Simulation summary

amorphous SiO2 with 4.1 OH/nm², tetrakis(dimethylamido)zirconium adsorbed on a full inhibitor layer of acetic acid (bound by AcOH + OH* → C2H3O2* + H2O; 3.4 per nm²), less one molecule per cell,, 1.45 nm² of surface per supercell by transition-state theory on r2SCAN+rVV10 (remark: not checked against measurements; one patch of a glass that a learned potential made; the slab has a lower form; with estimated vibrations) => log10[k_des,mol (s⁻¹)] at 150 °C 11.5
clean tungsten (110) surface, bis(ethylcyclopentadienyl)ruthenium adsorbed on a full inhibitor layer of butylphosphonic acid (bound by BuPO3H2 → PC4H10O3* + ½ H2; 5.4 per nm²), 1.48 nm² of surface per supercell by transition-state theory on r2SCAN+rVV10 (remark: not checked against measurements; with estimated vibrations) => log10[k_des,mol (s⁻¹)] at 150 °C 12.5